DFT results

Crystal & Space group & System & Method & Remark & Result & experimental value \\
\hline
SnIn2Ag8 & #12 & (001)-oriented surface, 12.7 Å thick & r²SCAN & - & surface energy σ 0.9 J/m^2 & - \\
Mn2YbGe2 & #139 & (100)-oriented surface, 7.8 Å thick & HSE06 & - & magnetic moment per atom 1.4 Bohr magnetons per atom & - \\
GaPt4Sc5 & #123 & (110)-oriented surface, 7.0 Å thick & PBEsol & - & WF 3.9 eV & - \\
Ga3Co2Ti3 & #189 & - & PBEsol & - & ΔHf -0.5 eV per atom & - \\
TaNb3N4O4 & Cm & - & mBJ & doubtful & mh* (harmonic average over directions) 1.710 m₀ & - \\
VNb2C2 & #127 & - & PBEsol & - & c33 516.4 GPa; c44 170.9 GPa; maximum phonon frequency at Γ (simulation cell) 629.3 cm⁻¹; mixing energy relative to Nb3C2 and V3C2 in the P4/mbm structure -58.98 meV per atom; polycrystalline Poisson's ratio ν (Hill average) 0.257; aggregate compressional wave velocity VP 8.096 km/s & - \\
Sc4CuAuAg6 & I4mm & - & HSEsol & - & theoretical bandgap 0.0 eV & - \\
Pt3RhSc3 & #148 & scandium-site zirconium (Zr_Sc), x_Zr = 16.7% & HSE12s & - & DOS within ~0.4 eV of EF 0.404 states/eV per atom & - \\
ordered Mn2Ga0.5Al2.5 & #12 & - & optPBE-vdW & - & theoretical bandgap 0.0 eV & - \\
ordered WS1.5Se0.5 & #1 & sulfur-site tellurium (Te_S) (site 2 of 3), 1 in every 18 substituted & r2SCAN+rVV10+SOC & doubtful: it includes the strain energy of another functional's geometry & substitution energy E_sub 1.5 eV & - \\
full-Heusler Co2MnGe & - & manganese-site gallium (Ga_Mn), 1 in every 8 substituted & SevenNet-l3i5 (machine-learned potential) & - & substitution energy E_sub 0.5 eV & - \\
HgPb2O2Cl2 & #12 & (110)-oriented surface, 11.0 Å thick & SCAN+rVV10 & - & E_vac − E_VBM 6.5 eV & - \\
Y8SiBi3Te4 & #166 & neutral yttrium-on-tellurium antisite (Y_Te) (site 1 of 2), pure-element reservoirs, 32-atom supercell & PBEsol & - & defect formation enthalpy ΔHf 4.7 eV & - \\
Ti4CuTe8 & F-43m & - & PBEsol & - & DOS within ~0.4 eV of EF 0.709 states/eV per atom & - \\
Cd3Zn3Ru & #12 & - & SCAN+rVV10 & doubtful: it includes the strain energy of another functional's geometry & mixing energy relative to RuZn6 and RuCd6 in the Fm-3m structure 85.11 meV per atom & - \\
AlNaPO4F & #15 & neutral fluorine vacancy (V_F), supercell of 48 atoms & r2SCAN+rVV10 & - & net magnetic moment of the simulation cell (spin only) 1 μ_B; maximum spin magnetic moment on a single atom 0.050 μ_B & - \\
AlCdSbSe & #160 & (11-20)-oriented surface, 10.8 Å thick & mBEEF & - & CBM depth below vacuum 4.0 eV & - \\
TaSi2C3 & #119 & (100)-oriented surface, 7.9 Å thick & r²SCAN & - & surface energy σ 2.0 J/m^2 & - \\
AuPd2Se3 & #164 & neutral gold vacancy (V_Au), pure-element reservoirs, 36-atom supercell & PBEsol & - & defect formation enthalpy ΔHf 0.4 eV & - \\
CuAgLa2 & #31 & (100)-oriented surface, 7.0 Å thick & HISS+SOC & doubtful: it includes the strain energy of another functional's geometry & surface energy σ 0.9 J/m^2 & - \\
orthorhombic GaLaO3 & #62 & gallium-site cobalt (Co_Ga), 1 in every 8 substituted & r2SCAN+rVV10 & doubtful: it includes the strain energy of another functional's geometry & substitution energy E_sub 2.5 eV & - \\
Co8N & #225 & (111)-oriented surface, 8.2 Å thick & HISS & doubtful: this k-mesh is coarse for a metal & WF 4.7 eV & - \\
V2Bi4O11 & #2 & neutral vanadium-on-bismuth antisite (site 2 of 2), pure-element reservoirs, 34-atom supercell & PBEsol & - & defect formation enthalpy ΔHf -1.3 eV & - \\
Nb4WMo3 & P4/mmm & Mn substituting for Mo (site 1 of 2), 1 in 12 & PBEsol & - & substitution energy E_sub 0.2 eV & - \\
VPtGa & I4mm & (110) surface, 9.8 Å film & HISS & - & theoretical bandgap 0.0 eV & - \\
MgCa2BaSi2O8 & #147 & - & HSE06 & - & lattice constant a 5.432 Å; c-axis lattice parameter 6.804 Å & a = 5.427, c = 6.795 Å (powder, X-ray and neutron Rietveld) \\
bcc Ta & - & (001)-oriented surface, 14.8 Å thick & PBEsol & - & surface energy σ 2.8 J/m^2 & Ta (Im-3m): mean surface energy = 2.5 J/m² (solid-vapor, at the melting point) \\
Pt3Se4Te2 & #8 & - & r2SCAN+D3(BJ) & - & DOS within ~0.2 eV of EF 0.278 states/eV per atom & - \\
ordered Sn0.3Ge0.7 & #119 & neutral germanium vacancy (V_Ge) (site 4 of 4), Ge-rich limit, 30-atom supercell & r²SCAN & - & defect formation enthalpy ΔHf 0.9 eV & - \\
LaSF & P-6m2 & (11-20) surface, 4.1 Å film & vdW-DF-cx & - & E_vac − E_VBM 6.8 eV & - \\
Zr2AgIn & P4/mmm & Pd substituting for Ag, 1 in 8 & PBEsol & - & DOS within ~0.4 eV of EF 0.774 states/eV per atom & - \\
LaN2 & #139 & neutral lanthanum vacancy (V_La), supercell of 24 atoms & PBEsol & - & DOS within ~0.4 eV of EF 0.595 states/eV per atom & - \\